First-principles data

[Mg(HSO4)(H2O)5]⁺(aq), octahedral, singlet, ligand bound by 1 sulfuryl O, protonated at sulfuryl O; ligand, in any protonation state: sulfate by ωB97M-V/SMD//B3LYP-D4 with no outer waters -> intrinsic atomic orbital charge on Mg 1.66 e, intrinsic atomic orbital charge on the hydrogen sulfate ligand -0.94 e, mean intrinsic atomic orbital charge per water ligand 0.06 e, intrinsic atomic orbital charge on the most positive H 0.441 e